Computed values

* InGaZnO4 with an amorphous structure, O atom (bonded to 3 In and 1 Zn; to 2 In, 1 Ga and 1 Zn without the defect; 2.34 Å from the defect) at an O vacancy (charge +2; the missing O was bonded to 2 In and 1 Zn; nearest metals In at 2.0 Å, In at 2.1 Å, Zn at 2.8 Å, Zn at 3.5 Å and Ga at 3.6 Å): DFT (r2SCAN) (remark: not checked against measurements; a learned potential made the glass; includes a lasting rearrangement of the glass; without the cell's charged background, about 0.2 eV higher per unit of positive charge; with the core hole its sign may differ) initial-state O 1s binding-energy shift (relative to its element's mean in the defect-free film) 0.23 eV, initial-state O 1s binding-energy shift (relative to the same atom without the defect) -0.07 eV